DFT results

Within PBEsol (partly with r2SCAN force constants) + T-matrix and Boltzmann transport, tin substituting for boron in cubic boron monoarsenide (charge +1, defect conc. 1E20 cm-3, w/o free-carrier scattering) (remark: the same calculation in r2SCAN missed its lab check on dopants that give free carriers; from a small supercell, whose images affect the defect strongly) is found to have a lattice thermal conductivity at room temperature with defect scattering from the mass difference only of 149 W/m-K and a lattice thermal conductivity at room temperature with defect scattering from force-constant changes only of 196 W/m-K.
H on O's site in monoclinic ZrO2 (P21/c) (threefold O site, charge +1, no free-carrier scattering, 1e20 defects/cm³, averaged over directions) was studied in HSE06 (partly with r2SCAN force constants) + T-matrix and Boltzmann transport (remark: the same calculation in r2SCAN missed its lab check on dopants that give free carriers; the defect's scattering is probably a little low; the host's anharmonic force constants fit less well than usual), where its κL (300 K, boundary MFP 20 nm) equals 4.91 W/m-K, its κL (300 K, boundary MFP 100 nm) equals 7.28 W/m-K and its κL (300 K, boundary MFP 1000 nm) equals 9.69 W/m-K.